Simulation summary

At the PET-OMat-S (machine-learned potential) level, monoclinic Ir2Co2NiAl5 intermetallic (#10) shows a softest optical mode frequency at q = 0 (negative if unstable) of 106.2 1/cm.
At the HSEsol level, a two-dimensional structure of monoclinic InSSb (#12) (1 layer thick) shows an ionization potential (IP) of 5.81 eV.
According to HSE03, orthorhombic SrZn3 intermetallic (#59) has a density of states within about 0.4 eV of the Fermi energy of 0.428 states/eV per atom.
At the GGA-PBEsol level, an Au dopant on a Ni site (Au_Ni) in tetragonal NiSi2 (nickel disilicide) (#139) (25% Au doping, -0.75% biaxial strain in the (001) plane) shows a density of states within about 0.4 eV of the Fermi energy of 0.347 states/eV per atom.
At the r2SCAN meta-GGA level, a (10-10) surface slab of Ta2Nb intermetallic (slab thickness ca. 12 Å, Miller indices {211} in the underlying cubic lattice, V substitution at the outermost Ta positions) (remark: doubtful) shows a work function Φ of 3.98 eV.
According to HSE06 hybrid DFT, the (001) facet of orthorhombic CaPdIn2 intermetallic (#63) (d_slab = 3.9 Å) has a work function Φ of 3.47 eV.
According to AM05, the (110) facet of tetragonal Pb5S4Se (#87) (d_slab = 13.3 Å) has an ionization potential (IP) of 4.53 eV.
According to r²SCAN+D3(BJ), Al substituting for Ge in CuTiGe (I4/mmm) (1 in 18) has an energy of substitution of 0.93 eV.